DFT results

We ran DFT (PBE) on a neutral antimony monovacancy (VSb) (site 2 of 2) in a sheet of GeSb2Te4 (supercell of 28 atoms) and found that its thickness between the outermost atoms is 11.10 Å, its average outward displacement of the defect's nearest neighbors is -0.059 Å and its displacement d_max of the most displaced host atom is 0.236 Å.

We ran DFT (PBEsol) on indium replacing tin (InSn) (next to 2 S and 4 Se) in a sheet of Sn2GeSSe5 (16.7% In substitution) and found that its thickness between the outermost atoms is 3.280 Å, its mean distance between the dopant and its 6 nearest neighbours is 2.698 Å and its relative variation of the area per atom is -0.493 %.

We ran DFT-LDA on a neutral selenium monovacancy (VSe) in a sheet of NbSe2 (supercell of 36 atoms) and found that its thickness between the outermost atoms is 3.400 Å, its average outward displacement of the defect's nearest neighbors is 0.257 Å and its displacement d_max of the most displaced host atom is 0.565 Å.

When a neutral sulfur monovacancy (VS) (site 1 of 3) in a sheet of W4SeS7 (supercell of 36 atoms) is calculated with DFT (PBEsol), the thickness between the outermost atoms is 3.395 Å, the average outward displacement of the defect's nearest neighbors is -0.025 Å and the displacement d_max of the most displaced host atom is 0.094 Å.

We ran r2SCAN meta-GGA on phosphorus replacing tellurium (PTe) in a sheet of PtTe2 (7.14% P substitution) and found that its thickness between the outermost atoms is 2.853 Å, its mean distance between the dopant and its 3 nearest neighbours is 2.384 Å and its relative variation of the area per atom is -0.966 %.

We ran DFT (PBEsol) on a neutral gallium monovacancy (VGa) in a sheet of GaTe (supercell of 36 atoms) and found that its thickness between the outermost atoms is 5.152 Å, its average outward displacement of the defect's nearest neighbors is -0.652 Å and its displacement d_max of the most displaced host atom is 1.628 Å.

We ran DFT (PBE) on a neutral Se vacancy in a sheet of PtSe2 (36-atom cell) and found that its thickness between the outermost atoms is 2.645 Å, its average outward displacement of the defect's nearest neighbors is -0.012 Å and its displacement d_max of the most displaced host atom is 0.068 Å.

When a neutral S-on-Se antisite in a sheet of GeSSe (36-atom cell) is calculated with DFT (PBE), the thickness between the outermost atoms is 2.935 Å, the average outward displacement of the defect's nearest neighbors is -0.018 Å and the displacement d_max of the most displaced host atom is 0.037 Å.